Calculated properties

* GaN (space group P63mc) doped with 2.7×10²¹ cm⁻³ Hf (6.25% of the Ga sublattice), periodically doped with neutral impurities, r2SCAN cell parameters from before doping, excluding SOC: HSE06 on r2SCAN geometries (remark: this method missed its lab check; the mass is rough, as the band is strongly mixed) optical (conductivity) effective mass of electrons 0.669 m₀, unscreened plasma energy ħω_p 2.38 eV
* Si-doped AlAs (F-43m, 6.25% of Al sites substituted, 1.4×10²¹ cm⁻³), periodically doped with neutral impurities, r2SCAN cell parameters from before doping, excluding SOC: HSE06 on r2SCAN geometries (remark: this method missed its lab check) optical (conductivity) effective mass of electrons 0.466 m₀, unscreened plasma energy ħω_p 2.01 eV
* cubic BN (F-43m) with Sn/(Sn+B) = 6.25% (5.3×10²¹ cm⁻³), periodically doped with neutral impurities, r2SCAN cell parameters from before doping, excluding SOC: TASK on r2SCAN geometries (remark: the same calculation in HSE06 missed its lab check; the mass is rough, as the band is strongly mixed) optical (conductivity) effective mass of electrons 0.571 m₀, unscreened plasma energy ħω_p 3.58 eV
* cubic BN (F-43m) with O on 6.25% of the N sites (5.3×10²¹ cm⁻³), periodic array of neutral dopants, at the undoped r2SCAN lattice, no spin-orbit coupling: LAK on r2SCAN geometries (remark: the same calculation in HSE06 missed its lab check; the mass is rough, as the band is strongly mixed) optical (conductivity) effective mass of electrons 0.484 m₀, unscreened plasma energy ħω_p 3.89 eV
* cubic SrTiO3 (Pm-3m) with Cl/(Cl+O) = 4.17% (2.1×10²¹ cm⁻³), periodically doped with neutral impurities, r2SCAN cell parameters from before doping, excluding SOC: LAK on r2SCAN geometries (remark: the same calculation in HSE06 missed its lab check; forms that distort the whole host were lower) optical (conductivity) effective mass of electrons 0.806 m₀, unscreened plasma energy ħω_p 1.89 eV
* InSb (F-43m) with Si replacing 6.25% of the In atoms (9.0×10²⁰ cm⁻³), periodically arranged neutral impurities, cell dimensions from r2SCAN+rVV10 for the undoped crystal, no spin-orbit interaction: LAK on r2SCAN geometries (remark: the same calculation in HSE06 missed its lab check; the sampled k-points may miss some valleys) optical (conductivity) effective mass of electrons 0.213 m₀, unscreened plasma energy ħω_p 2.41 eV